{"compound": "Ga₅AlN₆", "space_group": "P3m1", "method": "revPBE", "theoretical min. direct gap [eV]": 2.241}
{"compound": "WMoS₂Se₂", "system": "atomically thin sheet", "method": "HSE06", "ionization energy [eV]": 5.88}
{"compound": "Cd2MgS2Se", "space_group": "Imm2", "method": "PBE", "remark": "doubtful: it includes the strain energy of another functional's geometry", "formation energy per atom [eV per atom]": -0.87}
{"compound": "RuNbN2", "space_group": "P4/mmm", "system": "at 6 GPa", "method": "PET-MAD-S 1.6 (machine-learned potential)", "volume [Å3/atom]": 10.1}
{"compound": "ordered Si₀.₅Ge₀.₂₅Sn₀.₂₅", "space_group": "P4̄m2", "system": "+0.8% [110] uniaxial strain", "method": "PBE", "a-axis lattice constant [Å]": 4.133, "unit-cell parameter c [Å]": 5.836, "ρ [g/cm3]": 4.122, "⟨dNN⟩ [Å]": 2.501, "shortest Sn nearest-neighbour distance [Å]": 2.593, "distance from tin to the furthest atom in its first coordination sphere [Å]": 2.593}
{"compound": "Ba3Zr2TiO9", "space_group": "P-3m1", "method": "rigid-ion Morse (force field)", "volume [Å3/atom]": 14.1}
{"compound": "Au₄CuAgSn₆", "space_group": "P3m1", "system": "+1.5% [0001] uniaxial strain", "method": "PBEsol", "density of states within about 0.4 eV of the Fermi energy [states/eV per atom]": 0.346, "uniaxial normal stress (compression negative) [GPa]": 1.853}
{"compound": "ReO3", "space_group": "P6322", "system": "+3% biaxial strain in the (0001) plane", "method": "r2SCAN", "lowest zone-center optical phonon frequency (negative if imaginary) [cm-1]": 208.3}